Computed values

PBE predicts that WP (tungsten monophosphide) [P-6m2, no. 187] has a density of states within about 0.2 eV of the Fermi level of 0.380 states/eV per atom and a mean Fermi velocity of 6.839 10⁵ m/s.
MACE-MPA-0 (machine-learned potential) gives ZnSnO2 [C2/m, no. 12] (remark: without LO-TO splitting) a highest zone-center phonon frequency of 547 cm⁻¹.
MACE-MPA-0 (machine-learned potential) predicts that LuTaO4 [C2] has a transverse speed of sound in a polycrystal of 2.564 km/s and an elastic Debye temperature of 365.6 K.
PBE0 gives TiSiO4 (titanium orthosilicate) [P2, no. 3] a calculated band gap of 6.49 eV.
rev-vdW-DF2 gives Fe3Co5Pt8 [Amm2] a density of states within about 0.4 eV of the Fermi level of 1.087 states/eV per atom, a spin polarisation near the Fermi level of -46.55 % and a largest spin moment on one atom of 2.859 μB.
PBE+D3(BJ) gives InAuCl4 [C2/m, no. 12] (on the lattice of AgInCl4) a calculated smallest direct gap of 0.953 eV.
TPSS gives a sheet of BiSbSeTe2 an electron affinity of 4.52 eV.
HSE06 predicts that Zn5Mg3O8 [P3m1, no. 156] (P3m1 order with 12% unlike pairs) has a calculated band gap of 2.87 eV.
PET-MAD-S 1.6 (machine-learned potential) predicts that Pb2SnS3 [Immm, no. 71] (+3% biaxial strain in the (001) plane) has a volume of 27.0 Å³ per atom.
revPBE predicts that Nb2HfCN2 [P-3m1, no. 164] (remark: doubtful: it includes the strain energy of another functional's geometry) has a formation energy of -1.03 eV per atom.
PBE predicts that TaSi [Cmmm, no. 65] has a formation energy of -0.23 eV per atom.
LDA predicts that Hg2Cu2N [P4/mmm, no. 123] (remark: doubtful: it relaxed to a cell whose proportions differ from the given one's by over 8%) has a formation energy of 0.31 eV per atom.
PBEsol gives CrMo4Zr3N8 [P3m1, no. 156] (-0.8% uniaxial strain along [0001]) (remark: doubtful) a density of states within about 0.4 eV of the Fermi level of 0.501 states/eV per atom, an energy relative to the unstrained cell of 1.212 meV/atom and a uniaxial stress, positive in tension of -4.718 GPa.
r2SCAN gives SrAs2O6 [P-31m, no. 162] a bulk modulus of 128 GPa.
PBEsol predicts that a sheet of HfS2 (hafnium(IV) sulfide) (on the lattice of HfSe2) has an electron affinity of 5.03 eV.
LAK predicts that AlInCO [P3m1, no. 156] (+2.4% biaxial strain in the (0001) plane, other dimensions held) (remark: doubtful: the average over energy may be far from the value at the Fermi level itself, and can even change the other way) has a density of states within about 0.2 eV of the Fermi level of 0.086 states/eV per atom.